Computed values

Calculations on a freestanding Hf₀.₅Zr₀.₅O₂ membrane with (010) faces and 6 cation layers, derived from the polar oIII polymorph (Pca2_1) (c is the polar axis, cation planes alternate between Hf and Zr, top and bottom surfaces each carry 2 excess O as peroxide per cell (27 Å²)) with r2SCAN+rVV10 (remark: not checked against measurements) yield a ⟨d_bond⟩ in cation layer 1 from the higher-E_vac face of 2.111 Å, a ⟨d_bond⟩ in cation layer 2 from the higher-E_vac face of 2.139 Å, a ⟨d_bond⟩ in cation layer 3 from the higher-E_vac face of 2.139 Å, a ⟨d_bond⟩ in cation layer 4 from the higher-E_vac face of 2.134 Å, a ⟨d_bond⟩ in cation layer 5 from the higher-E_vac face of 2.126 Å and a ⟨d_bond⟩ in cation layer 6 from the higher-E_vac face of 2.233 Å. With r2SCAN+rVV10, we obtain for a free-standing (100) film of 6 cation layers cut from cubic (fluorite, Fm-3m) CeO2 (with 3 HF taken up on each face per 29 Å² cell) (remark: not checked against measurements) a ⟨d_bond⟩ in cation layer 1 from the surface (both faces averaged) of 2.322 Å, a ⟨d_bond⟩ in cation layer 2 from the surface (both faces averaged) of 2.348 Å and a ⟨d_bond⟩ in cation layer 3 from the surface (both faces averaged) of 2.350 Å.